HISS run on IrPTe (Pca21), (0 1 0) face, 6.1 Å thick (remark: doubtful: it includes the strain energy of another functional's geometry) finished: surface energy = 0.92 J m⁻²
MACE-MPA-0 (machine-learned potential) run on TiRuFeAl (F-43m), (1 1 0) face, 4.2 Å thick finished: surface energy = 2.09 J m⁻²
r²SCAN+rVV10 run on WNiAl (Cmmm), (0 1 0) face, 14.7 Å thick finished: surface energy = 3.63 J m⁻²
PBEsol run on Mg3YCu3 (P63/m), (0001) face, 10.9 Å thick finished: surface energy = 1.12 J m⁻²